Simulation summary

compound & symmetry & case & theory & result & lab value \\
\hline
Pd$_{2}$SrF$_{11}$ & No. 140 & - & r2SCAN & average partial charge on strontium by Bader partitioning 1.79 e; average partial charge on palladium by Bader partitioning 2.03 e; average partial charge on fluorine by Bader partitioning -0.53 e & - \\
GaCuIrSr & No. 160 & - & r2SCAN & ω$_{p}$ 4.57 eV; v$_{F}$,rms 6.04 ×10⁵ m/s; figure of merit ρ$_{0λ}$ 15.7 ×10⁻¹⁶ Ω m²; minimum plasma frequency 2.54 eV; maximum plasma energy ħω_p 5.30 eV; ρλ product along the best axis 12.1 ×10⁻¹⁶ Ω m² & - \\
MnRb$_{2}$Cl$_{4}$ & No. 139 & - & HSE06 & calculated minimum direct band gap 5.62 eV & - \\
Zn$_{2}$RaO$_{3}$ & No. 139 & - & r2SCAN shifted to the HSE06 gap & refractive index perpendicular to the c axis at 589 nm 2.09; refractive index along the c axis at 589 nm 2.07 & - \\
HfAu2Zn & P63/mmc & - & r2SCAN & cell volume per atom 18 A^3/atom & - \\
InPt$_{2}$La & No. 38 & - & r2SCAN & Re ε$_{r}$ at 633 nm wavelength 0.98; ε$_{2}$ at 633 nm 18 & - \\
ThAg$_{2}$Cs$_{2}$S$_{4}$ & No. 12 & - & r2SCAN+rVV10 & E(VB) − E(VB−1) 0.28 eV & - \\
Al$_{2}$GaPtBa & No. 107 & - & r2SCAN & average partial charge on barium by Bader partitioning 1.22 e; average partial charge on platinum by Bader partitioning -2.70 e; average partial charge on gallium by Bader partitioning -1.18 e; average partial charge on aluminum by Bader partitioning 1.33 e & - \\
monoclinic Rb$_3$KSb$_2$O$_5$ & Cm & 121Sb Mössbauer resonance & r2SCAN & average isomer shift relative to InSb 0.61 mm/s & - \\
Y6RuBr10 & P-1 & - & r2SCAN+rVV10 & closest Y–Ru contact distance 2.61 Å; closest Y–Br contact distance 2.79 Å & - \\
Ni$_{6}$Sc$_{2}$C & No. 225 & - & r2SCAN & closest Ni–C contact distance 1.91 Å; closest Sc–Ni contact distance 2.65 Å & - \\
MnLiNaCl$_{4}$ & No. 74 & - & HSE06 & maximum absolute local magnetic moment on Mn (atomic-sphere integration) 4.50 μB & - \\
SnAgTi & No. 194 & - & r2SCAN & ρλ product along the least favorable axis 58.5 ×10⁻¹⁶ Ω m² & - \\
RhCoCr$_{2}$ & No. 47 & - & r2SCAN & principal component of the electric field gradient at the chromium site 0.89 ×10²¹ V/m²; η$_{Q}$(Cr) 0.61; modulus of the chromium nuclear quadrupole coupling e²Qq/h 3.22 MHz; frequency of the uppermost Cr NQR line 1.70 MHz; principal component of the electric field gradient at the cobalt site -4.18 ×10²¹ V/m²; η$_{Q}$(Co) 0.55 & - \\
Cu$_{3}$Na$_{3}$As$_{2}$ & No. 166 & - & r2SCAN & per-atom electron population of the occupied Cu(3d) states 9.8; Cu 3d-band center vs. VBM (occupied states) -2.71 eV; per-atom electron population of the occupied As(4s) states 1.7; As 4s-band center vs. VBM (occupied states) -10.72 eV; per-atom electron population of the occupied As(4p) states 4.4; As 4p-band center vs. VBM (occupied states) -2.54 eV & - \\
Sb4Te3Se3 & Cm & - & r2SCAN+rVV10 & average Bader volume of Sb 24.0 Å³; average Bader volume of Te 38.5 Å³; average Bader volume of Se 29.7 Å³ & - \\
phosphosiderite (FePO$_{4}$·2H$_{2}$O) & - & - & r2SCAN+U & E$_{form}$ -1.7 eV/atom & FePO4(H2O)2 (phase not stated): formation enthalpy = -451.3 kcal/mol (298 K) \\
Ba2MnPt4Sn3 & P-4m2 & - & r2SCAN & ω$_{p}$ 2.95 eV; v$_{F}$,rms 4.15 ×10⁵ m/s; figure of merit ρ$_{0λ}$ 26.7 ×10⁻¹⁶ Ω m²; minimum plasma frequency 1.09 eV; maximum plasma energy ħω_p 3.54 eV; ρλ product along the best axis 19.0 ×10⁻¹⁶ Ω m² & - \\
Sn$_{2}$ZnLa$_{2}$ & No. 12 & - & r2SCAN & volume-normalised absorption cross-section of a small spherical particle in water over 400–700 nm 13 μm²/μm³; volume-normalised absorption cross-section of a small spherical particle in water over 700–1350 nm 4.5 μm²/μm³ & - \\
Au$_{2}$YSrGe$_{2}$ & No. 164 & - & r2SCAN & per-atom electron population of the occupied Y(4d) states 1.9; occupied Y 4d band centre relative to E$_{F}$ -2.62 eV; per-atom electron population of the occupied Au(5d) states 9.6; occupied Au 5d band centre relative to E$_{F}$ -4.93 eV; per-atom electron population of the occupied Ge(4s) states 1.5; occupied Ge 4s band centre relative to E$_{F}$ -8.43 eV & - \\
Rh$_{7}$La$_{4}$Sb$_{6}$ & No. 229 & - & r2SCAN & G 47.4 GPa; Young's modulus 125 GPa; Poisson's ratio 0.32; crystal density 9.16 g/cc; bulk modulus (K) 113 GPa; A^U 0.35 & - \\
Li$_{2}$IBr & No. 156 & - & r2SCAN+rVV10 & m* of holes parallel to the (001) plane 1.1 m0; c-axis hole mass m$_{h}$,c 30 m0 & - \\
TcThBa$_{2}$O$_{6}$ & No. 225 & - & r2SCAN & principal component of the electric field gradient at the barium site 0.038 ×10²¹ V/m²; η$_{Q}$(Ba) 0.00; modulus of the barium nuclear quadrupole coupling e²Qq/h 0.217 MHz; frequency of the uppermost Ba NQR line 0.109 MHz; principal component of the electric field gradient at the thorium site -0.061 ×10²¹ V/m²; η$_{Q}$(Th) 0.00 & - \\
Ni$_{3}$Hf$_{3}$Sb$_{4}$ & No. 220 & - & r2SCAN shifted to the HSE06 gap & long-wavelength limit of the optical refractive index n$_{∞}$ 5.13; high-frequency dielectric constant 26.4; 589 nm refractive index 5.40; photon energy at which the direct absorption coefficient reaches 1 μm⁻¹ 1.03 eV; calculated blueshift of the absorption onset from the bandgap 0.25 eV; photon energy at which the direct absorption coefficient reaches 10 μm⁻¹ 1.26 eV & - \\